{"compound": "titanium tin sulfide TiSn₃S₈", "space_group": "P2/m, No. 10", "system": "2D sheet, 2 layers thick", "method": "rev-vdW-DF2", "conduction band minimum below the vacuum level [eV]": 6.2}
{"compound": "AgCl", "space_group": "R3m", "system": "(11-20) surface, 8.4 Å film", "lab value": "AgCl (Fm-3m): electron affinity = 3 eV", "method": "WC", "conduction band minimum below the vacuum level [eV]": 4.8}
{"compound": "cadmium zinc sulfide CdZn₂S₃", "space_group": "Imm2, No. 44", "system": "(100) surface, 9.7 Å thick film", "method": "HSE06", "conduction band minimum below the vacuum level [eV]": 3.6}
{"compound": "Zn2HfO4", "space_group": "Pbam", "system": "(010) surface, 4.8 Å film", "method": "TASK", "conduction band minimum below the vacuum level [eV]": 1.3}
{"compound": "barium copper arsenide BaCuAs", "space_group": "I4₁md, No. 109", "system": "(110) surface, 9.4 Å thick film", "method": "r²SCAN", "conduction band minimum below the vacuum level [eV]": 2.6}
{"compound": "AlGaPAs(11-20)", "space_group": "P3m1, No. 156", "system": "3.9 Å thick film", "method": "MS2", "conduction band minimum below the vacuum level [eV]": 3.7}
{"compound": "strontium magnesium fluoride SrMg₂F₆", "space_group": "P-31m, No. 162", "system": "(11-20) surface, 7.9 Å thick film", "method": "PBEsol", "conduction band minimum below the vacuum level [eV]": 2.2}
{"compound": "magnesium cadmium zinc oxide MgCdZn₄O₆", "system": "film with its surfaces parallel to the (100) planes, ~13 Å thick ({001} of the parent tetragonal lattice), outermost Zn replaced by Sn", "method": "PBEsol", "conduction band minimum below the vacuum level [eV]": 4.0}
{"compound": "GeGaSbSe", "space_group": "P3m1, No. 156", "system": "2D sheet, 2 layers thick", "method": "r²SCAN+D3(BJ)", "remark": "doubtful", "conduction band minimum below the vacuum level [eV]": 4.3}
{"compound": "CdCu₂SiS₂Te₂(110)", "space_group": "Fmm2, No. 42", "system": "5.8 Å thick film", "method": "HSEsol", "conduction band minimum below the vacuum level [eV]": 4.6}
{"compound": "indium sulfide In₂S₃", "space_group": "P2₁/m, No. 11", "system": "(100) surface, 12.4 Å thick film", "method": "LDA", "conduction band minimum below the vacuum level [eV]": 5.8}
{"compound": "CdSn4Se5", "space_group": "I4/m", "system": "(100) surface, 9.3 Å film", "method": "r²SCAN", "conduction band minimum below the vacuum level [eV]": 3.8}
{"compound": "yttrium aluminum chloride Y₄AlCl₅", "space_group": "C2/m, No. 12", "system": "(010) surface, 3.7 Å thick film", "method": "AM05", "conduction band minimum below the vacuum level [eV]": 2.5}
{"compound": "Pt₄S₅Te₃", "space_group": "Pm, No. 6", "system": "2D sheet, 1 layer thick", "method": "r²SCAN+D3(BJ)", "remark": "doubtful", "conduction band minimum below the vacuum level [eV]": 4.3}
{"compound": "indium aluminum nitride InAl₂N₃", "space_group": "Imm2, No. 44", "system": "(010) surface, 14.6 Å thick film", "method": "PBEsol", "conduction band minimum below the vacuum level [eV]": 4.4}
{"compound": "lithium yttrium fluoride LiYF₄", "space_group": "I4₁/a, No. 88", "system": "(001) surface, 5.3 Å thick film", "method": "HISS", "conduction band minimum below the vacuum level [eV]": 1.3}